First-principles data

Within DFT (r2SCAN), Ba2La2O2SeS2 in C2/m (remark: doubtful: two programs disagree under PBEsol) is found to have a m_h* (harmonic average over directions) of 1.013 m₀.

NaAgCdGeSe4 in I-4 was studied in DFT (r2SCAN) (remark: doubtful), where its m_h* (harmonic average over directions) equals 0.379 m₀.

Within WC, ordered SrS0.75Se0.25 in Pm-3m is found to have a m_h* (harmonic average over directions) of 0.478 m₀.

Within DFT (PBEsol), ZnAl2TiO6 in R3 is found to have a m_h* (harmonic average over directions) of 1.554 m₀, a VRH shear modulus G of 99.27 GPa, a VRH-averaged elastic modulus E of 257.9 GPa, a C11 of 393.9 GPa, a C12 of 178.8 GPa and a C13 of 117.1 GPa.

Ga4Al2Sb3P3 in P3m1 was studied in hybrid DFT (HSE06) (remark: doubtful: the gap is so narrow that the bands may be inverted), where its m_h* (harmonic average over directions) equals 0.202 m₀.

Within AM05, Y2S2Se in Immm (remark: doubtful) is found to have a m_h* (harmonic average over directions) of 0.672 m₀.

Within MGGAC, Cs3F2Br in P-3m1 is found to have a m_h* (harmonic average over directions) of 2.746 m₀.

Rb2ZnH4 in I4/mmm was studied in AM05 (remark: doubtful), where its m_h* (harmonic average over directions) equals 0.536 m₀.

RbHgBiF6 in P312 was studied in DFT (r2SCAN) (remark: doubtful), where its m_h* (harmonic average over directions) equals 5.111 m₀.

RbSnH2 in C2 was studied in DFT-LDA (remark: doubtful), where its m_h* (harmonic average over directions) equals 1.263 m₀.

Within rMGGAC, Mg5ZnS2Te4 in Cm is found to have a m_h* (harmonic average over directions) of 0.748 m₀.

CsZnGaF6 in P312 was studied in r²SCAN+SOC (remark: doubtful), where its m_h* (harmonic average over directions) equals 5.732 m₀.

Li6Cl2IBr3 in P1 was studied in DFT (PBEsol) (remark: doubtful), where its m_h* (harmonic average over directions) equals 1.386 m₀.

NaAg2BiBr3Cl3 in P1 was studied in TM (remark: doubtful), where its m_h* (harmonic average over directions) equals 1.801 m₀.

MnZn3Se4 in P-43m was studied in v2-sregTM, where its m_h* (harmonic average over directions) equals 0.476 m₀ and its largest on-site spin moment equals 4.085 Bohr magnetons.

MgCd3S2Se2 in Pm was studied in DFT (PBEsol), where its m_h* (harmonic average over directions) equals 0.309 m₀, its VRH shear modulus G equals 16.34 GPa, its VRH-averaged elastic modulus E equals 44.61 GPa, its Poisson's ratio from the Hill-averaged bulk and shear moduli equals 0.365, its polycrystalline longitudinal sound velocity equals 4.049 km/s and its shear sound speed (polycrystalline) equals 1.867 km/s.

Within DFT (PBEsol), ordered Sn1.5Si1.5N4 in R-3m is found to have a m_h* (harmonic average over directions) of 1.071 m₀, a VRH shear modulus G of 137.7 GPa, a VRH-averaged elastic modulus E of 343.3 GPa, a C11 of 436.4 GPa and a C12 of 129.8 GPa.

CsTlCu2Br2Cl2 in C2 was studied in DFT (PBEsol), where its m_h* (harmonic average over directions) equals 2.312 m₀, its Γ-point frequency of the computational cell's topmost phonon branch equals 389.7 cm⁻¹ and its excess enthalpy over a mechanical mixture of I222 CsTlCu2Cl4 and I222 CsTlCu2Br4 equals 1.902 meV atom⁻¹.

ordered Ga0.8Al0.2Sb in Imm2 was studied in DFT (PBEsol) (remark: doubtful: the gap is so narrow that the bands may be inverted), where its m_h* (harmonic average over directions) equals 0.045 m₀.

Ca2SrWO6 in C2/m was studied in r²SCAN+D3(BJ) (remark: doubtful), where its m_h* (harmonic average over directions) equals 2.868 m₀.

Within DFT (PBEsol), BaHfN2O8 in C2/m (remark: doubtful) is found to have a m_h* (harmonic average over directions) of 3.226 m₀.

Within DFT (PBEsol), AlIn3Si2S2 in C2 is found to have a m_h* (harmonic average over directions) of 0.484 m₀, a VRH shear modulus G of 24.34 GPa, a VRH-averaged elastic modulus E of 63.82 GPa, a Γ-point frequency of the computational cell's topmost phonon branch of 431.4 cm⁻¹, an excess enthalpy over a mechanical mixture of I-42d Al2SiS and I-42d In2SiS of -7.518 meV atom⁻¹ and a Poisson's ratio from the Hill-averaged bulk and shear moduli of 0.311.

Within rVV10, InAlSSe in Pm is found to have a m_h* (harmonic average over directions) of 0.288 m₀, a VRH shear modulus G of 15.90 GPa, a VRH-averaged elastic modulus E of 40.81 GPa, a Γ-point frequency of the computational cell's topmost phonon branch of 422.2 cm⁻¹ and a Poisson's ratio from the Hill-averaged bulk and shear moduli of 0.283.

BeHgGeSe4 in I-4 was studied in v2-sregTM, where its m_h* (harmonic average over directions) equals 0.288 m₀.